DFT results

Task: estimate the DFT-r2SCAN result for Fe3Pt4Al [P4/mmm].
Answer: magnetization M 1.35 μ_B/atom

Q: What does DFT-r2SCAN give for a dilute As solute in Co [P4132]?
A: The solution energy of As on the Co site is 0.41 eV, the heat of solution of arsenic on the cobalt sublattice at the solubility limit is 0.83 eV and the volume change per As atom substituting for Co is 4.0 Å3.

Task: estimate the r²SCAN+U, quasi-harmonic to first order result for LaMn3Cr4O12 [Im-3].
Answer: directionally averaged coefficient of linear thermal expansion α_L at 300 K from r2SCAN+U 5.3 ppm/K, mean α_L (r²SCAN+U, 300–1000 K) 6.8 ppm/K, mode-averaged Gruneisen parameter ⟨γ⟩ at T = 300 K calculated with r²SCAN+U 1.12 and thermal pressure coefficient (∂P/∂T)_V at 300 K (r2SCAN+U) 3.35 MPa/K

Q: What does DFT-HSE06 give for LiMgAsO4 [Pnma]?
A: The magnetization M is 0.00 μ_B/atom.

Task: estimate the an optimally tuned hybrid (PBE-based) result for ZnMoO4 [P2/c].
Answer: SR exact-exchange weight from optimal tuning 19.8 % and ⟨r²⟩ − ⟨r⟩² of the Wannier function used for tuning 1.14 Å²

Q: What does DFT-HSE06 give for Na2ZrO3 [C2/c]?
A: The heat of formation is -2.61 eV per atom.

Task: estimate the DFT-r2SCAN result for Ba1 Mg2 O3 [Cmc2_1] (no spin).
Answer: heat of formation -2.83 eV per atom

Task: estimate the DFT-r2SCAN result for Ge1 Tc2 [I4/mmm].
Answer: theoretical density 10.68 g/cc, energy above the convex hull of competing phases 10 meV/atom, atomization energy per atom 5.58 eV per atom and total density of states (TDOS) at E_F 0.50 per eV per atom